Simulation summary

[anisotropic Eliashberg theory in PBEsol] cubic ZrN: superconducting temperature by anisotropic Eliashberg theory = 8.9 K [measured: superconducting temperature 9.8 K (B1 (NaCl), maximum reported, may be off-stoichiometric)]
[r²SCAN] tetragonal ordered Ag₂Te₀.₅Se₂.₅ [I4/m, tetragonal]: volume = 21.9 Å³ per atom
[r2SCAN+U] triclinic NiGaMo₂O₈ [P1, triclinic]: density = 5.87 g/cm³, energy above competing phases = 36 meV/atom
[r2SCAN+rVV10] orthorhombic Nd₃InS₆ [Pnnm, orthorhombic], (310) surface plane (remark: perhaps lowered by a distortion): surface energy = 1.00 J/m²
[r²SCAN] tetragonal Ta₅GeB₂ [I4/mcm, tetragonal]: ratio of the second-greatest to the greatest of the three principal plasma energies = 1, share of sunlight that a flat surface absorbs = 46 %, transmittance of daylight through a film 10 nm thick = 23.8 %, plasmonic quality −ε1/ε2 at 555 nm = 0.00, reflectance at 555 nm = 49 %, contrast of the reflectance between polarisations at 555 nm = 6 points
[strained cells' stresses (r2SCAN)] ZrSnO4 [Cmmm]: longitudinal modulus, as AMSET was given it = 339 GPa
[r²SCAN] orthorhombic Na₃CuO₂ [Ibam, orthorhombic]: formation energy = -1.25 eV per atom
[r2SCAN+rVV10, with independent particles] tetragonal Y₄AgHg₃ [I4/mmm, tetragonal]: film's extinction coefficient k at 365 nm = 2.54, film's refractive index n at 365 nm = 2.26
[r2SCAN+rVV10] monoclinic ordered Zr₀.₅Ti₀.₅S₃ [Pm, monoclinic], (001) surface plane: surface energy = 0.18 J/m²
[r²SCAN] trigonal Ti₆Ga₂C [P3̄m1, trigonal]: calculated band gap = 0.00 eV
[r²SCAN] orthorhombic V₄O₉ [Pnma, orthorhombic]: formation energy = -2.55 eV per atom
[HSE06] LiHgVO4 [Cmcm]: calculated least direct gap = 3.09 eV
[r2SCAN+rVV10] triclinic CuZn₃InS₅ [P1, triclinic]: net magnetic moment = 0.00 μB per atom
[r²SCAN] Sc4ZnS2 [Cmcm]: formation energy = -1.34 eV per atom
[derived from AMSET without the carriers' screening of phonons (r2SCAN's bands fitted to HSE06's, with spin-orbit coupling), and from the phonons' Boltzmann equation (r2SCAN+rVV10)] Al2SbP [I-42d]: peak figure of merit with holes at 900 K for the lattice scaled from 300 K = 0.307
[HSE06] tetragonal ordered Hg₀.₈Cd₀.₂Te₀.₂Se₀.₈ [I4̄m2, tetragonal]: calculated band gap = 0.00 eV
[r²SCAN] rhombohedral Dy₄P₃ [R3̄m, rhombohedral], (011̄5) surface plane: work function = 3.17 eV
[perturbation theory (r2SCAN)] rhombohedral ZnIn2S4 [R3m]: electronic permittivity, as AMSET was given it = 6.8
[HSE06+D3] rhombohedral PbSiO₃ [R3̄, rhombohedral]: calculated least direct gap = 4.31 eV, density = 6.93 g/cm³, energy above competing phases = 71 meV/atom [measured: PbSiO3 (phase not stated): density 6.49 g/cm³ (298 K)]
[r2SCAN, with independent particles] hexagonal Hf₃Ti₂Al₃ [P6₃/mcm, hexagonal]: film's extinction coefficient k at 365 nm = 2.31, film's refractive index n at 365 nm = 2.18
[HSE06, with r2SCAN's spin-orbit correction] tetragonal Ag₂MgGeTe₄ [I4̄, tetragonal], wavelength: 780, thickness: 2000, diameter: 20, bias: 3, gap: HSE06, bands: semilocal: calculated band gap in the photodiode = 0.95 eV
[r²SCAN] Mg3CdS4 [P-43m]: lattice thermal conductivity along a at 300 K by the Boltzmann equation in r2SCAN = 12.69 W/(m K), lattice thermal conductivity along b at 300 K by the Boltzmann equation in r2SCAN = 12.69 W/(m K), lattice thermal conductivity along c at 300 K by the Boltzmann equation in r2SCAN = 12.69 W/(m K), free path beyond which half of the heat is carried at 300 K by the Boltzmann equation in r2SCAN = 87.6 nm, mean lattice thermal conductivity with one isotope of each element at 300 K by the Boltzmann equation in r2SCAN = 13.12 W/(m K), share of the heat-carrying phonons' scattering that is by four-phonon collisions at 300 K by the Boltzmann equation in r2SCAN = 11.7 %
[r²SCAN] D024 TiNi₃: ratio of the second-greatest to the greatest of the three principal plasma energies = 0.86, share of sunlight that a flat surface absorbs = 36 %, transmittance of daylight through a film 10 nm thick = 7 %, plasmonic quality −ε1/ε2 at 633 nm = 0.00, reflectance at 633 nm = 65 %, contrast of the reflectance between polarisations at 633 nm = 1 points
[r2SCAN+rVV10] Ga3Se4 [P-43m]: contrast of the reflectance between polarisations at 633 nm = 0 points, mean ε2 of the transitions between bands from 800 to 2500 nm = 3.3, mean absorption of a small sphere in water from 700 to 1350 nm = 24.4 μm² per μm³, mean absorption of a small sphere in water from 400 to 700 nm = 2.0 μm² per μm³
[Meep, on r2SCAN] orthorhombic MnNi₂ [Cmmm, orthorhombic]: wire-grid extinction ratio at 248 nm = 23.8 dB, wire-grid transmittance at 248 nm = 47 %
[r²SCAN] tetragonal K₂Pd₄P₃ [I4̄m2, tetragonal], (001) surface plane: surface energy = 0.39 J/m²
[r2SCAN+rVV10] cubic InBi [Fm3̄m, cubic], (311) surface plane: surface energy = 0.54 J/m²
[r2SCAN+rVV10] hexagonal ZrHSe [P6̄m2, hexagonal]: volume = 14.2 Å³ per atom
[Eliashberg theory (on r2SCAN's linear response, with PBEsol's spin-orbit correction)] C40 TaGe₂: coherence length without defects in r2SCAN, with any correction for spin-orbit coupling = 162 nm, product of λ and the phonons' mean square energy in r2SCAN, with any correction for spin-orbit coupling = 193 meV², logarithmic mean energy of the phonons that couple in r2SCAN, with any correction for spin-orbit coupling = 16.2 meV
[r²SCAN] AgCuCdSiS4 [I-4]: bulk modulus = 73 GPa
[r2SCAN+rVV10] tetragonal CuMg₂AlSe₄ [I4̄2m, tetragonal]: calculated band gap = 1.94 eV
[r2SCAN, of the electrons alone, at long wavelengths] hexagonal BaZn(BO₃)F [P6̄, hexagonal]: birefringence = 0.045, refractive index = 1.703